Within r2SCAN+U shifted to the HSE06 gap, monoclinic MnInO3 (indium manganite) (space group P21/m) is found to have a static index of refraction (electronic only) of 2.17, an electronic dielectric constant of 4.72, a refractive index n (λ = 589 nm) of 2.27, a static electronic birefringence of 0.336, an optical anisotropy Δn (589 nm) of 0.419 and an Abbe number of 14.
orthorhombic SbPSe3 (space group Pnma) was studied in r2SCAN+rVV10 shifted to the HSE06 gap, where its static index of refraction (electronic only) equals 4.30, its electronic dielectric constant equals 18.5, its refractive index n (λ = 589 nm) equals 5.05, its static electronic birefringence equals 0.792, its optical anisotropy Δn (589 nm) equals 1.210 and its direct-transition absorption onset at α = 1 × 10⁴ cm⁻¹ equals 1.06 eV.
Co3OF5 (space group Cm) was studied in r2SCAN+U shifted to the HSE06 gap, where its static index of refraction (electronic only) equals 1.81, its electronic dielectric constant equals 3.28, its refractive index n (λ = 589 nm) equals 1.93, its static electronic birefringence equals 0.459, its optical anisotropy Δn (589 nm) equals 0.663 and its direct-transition absorption onset at α = 1 × 10⁴ cm⁻¹ equals 2.69 eV.
Within r2SCAN+rVV10 shifted to the HSE06 gap, triclinic Tc(HF2)F4 (space group P-1) is found to have a static index of refraction (electronic only) of 1.70, an electronic dielectric constant of 2.91, a refractive index n (λ = 589 nm) of 1.76, a static electronic birefringence of 0.243, an optical anisotropy Δn (589 nm) of 0.285 and a direct-transition absorption onset at α = 1 × 10⁴ cm⁻¹ of 2.57 eV.
Within r2SCAN+rVV10 shifted to the HSE06 gap, tetragonal ordered Mg0.2Cd0.8S (space group I-4) is found to have a static index of refraction (electronic only) of 2.22, an electronic dielectric constant of 4.94, a refractive index n (λ = 589 nm) of 2.35, a static electronic birefringence of 0.001, an optical anisotropy Δn (589 nm) of 0.000 and a direct-transition absorption onset at α = 1 × 10⁴ cm⁻¹ of 2.60 eV.
hexagonal K3As (potassium arsenide) (space group P63/mmc) was studied in r2SCAN+rVV10 shifted to the HSE06 gap, where its static index of refraction (electronic only) equals 2.55, its electronic dielectric constant equals 6.50, its refractive index n (λ = 589 nm) equals 3.24, its static electronic birefringence equals 0.189, its optical anisotropy Δn (589 nm) equals 0.089 and its direct-transition absorption onset at α = 1 × 10⁴ cm⁻¹ equals 0.87 eV.
Within r2SCAN shifted to the HSE06 gap, triclinic Y8Cu7MgO20 (space group P1) is found to have a static index of refraction (electronic only) of 1.94, an electronic dielectric constant of 3.78, a refractive index n (λ = 589 nm) of 1.99, a static electronic birefringence of 0.080, an optical anisotropy Δn (589 nm) of 0.099 and an Abbe number of 26.
Within r2SCAN+rVV10 shifted to the HSE06 gap, tetragonal Li2BeBr4 (space group I-42m) is found to have a static index of refraction (electronic only) of 1.72, an electronic dielectric constant of 2.97, a refractive index n (λ = 589 nm) of 1.75, a static electronic birefringence of 0.004, an optical anisotropy Δn (589 nm) of 0.003 and an Abbe number of 41.
Within r2SCAN shifted to the HSE06 gap, monoclinic LaMo2SbO9 (space group C2/c) is found to have a static index of refraction (electronic only) of 1.99, an electronic dielectric constant of 3.98, a refractive index n (λ = 589 nm) of 2.05, a static electronic birefringence of 0.028, an optical anisotropy Δn (589 nm) of 0.032 and an Abbe number of 24.
Within r2SCAN shifted to the HSE06 gap, tetragonal LiCu3Br4 (space group I-42m) is found to have a static index of refraction (electronic only) of 1.97, an electronic dielectric constant of 3.86, a refractive index n (λ = 589 nm) of 2.03, a static electronic birefringence of 0.001, an optical anisotropy Δn (589 nm) of 0.001 and an Abbe number of 16.
orthorhombic NaSnBr3 (sodium tin bromide) (space group Cmc21) was studied in r2SCAN+rVV10 shifted to the HSE06 gap, where its static index of refraction (electronic only) equals 2.09, its electronic dielectric constant equals 4.36, its refractive index n (λ = 589 nm) equals 2.21, its static electronic birefringence equals 0.013, its optical anisotropy Δn (589 nm) equals 0.007 and its Abbe number equals 11.
Within r2SCAN+rVV10 shifted to the HSE06 gap, LaCeSiCl2 (space group P3m1) is found to have a static index of refraction (electronic only) of 3.20, an electronic dielectric constant of 10.2, a refractive index n (λ = 589 nm) of 2.73, a static electronic birefringence of 0.594, an optical anisotropy Δn (589 nm) of 0.991 and a direct-transition absorption onset at α = 1 × 10⁴ cm⁻¹ of 0.85 eV.
Within r2SCAN+rVV10 shifted to the HSE06 gap, rhombohedral Yb2(C3H2O6)3·6H2O (space group R32) is found to have a static index of refraction (electronic only) of 1.50, an electronic dielectric constant of 2.26, a refractive index n (λ = 589 nm) of 1.51, a static electronic birefringence of 0.038, an optical anisotropy Δn (589 nm) of 0.039 and an Abbe number of 76.
Within r2SCAN+rVV10 shifted to the HSE06 gap, monoclinic Sr2PaScSb4 (space group P2/m) is found to have a static index of refraction (electronic only) of 4.00, an electronic dielectric constant of 16.0, a refractive index n (λ = 589 nm) of 3.33, a static electronic birefringence of 0.495, an optical anisotropy Δn (589 nm) of 0.291 and a direct-transition absorption onset at α = 1 × 10⁴ cm⁻¹ of 0.84 eV.
Within r2SCAN+U shifted to the HSE06 gap, triclinic Bi5CoFe4O15 (space group P1) is found to have a static index of refraction (electronic only) of 2.33, an electronic dielectric constant of 5.41, a refractive index n (λ = 589 nm) of 2.44, a static electronic birefringence of 0.112, an optical anisotropy Δn (589 nm) of 0.137 and an Abbe number of 15.
C4H9O3ReS (space group P212121) was studied in r2SCAN+rVV10 shifted to the HSE06 gap, where its static index of refraction (electronic only) equals 1.87, its electronic dielectric constant equals 3.49, its refractive index n (λ = 589 nm) equals 1.92, its static electronic birefringence equals 0.133, its optical anisotropy Δn (589 nm) equals 0.163 and its Abbe number equals 21.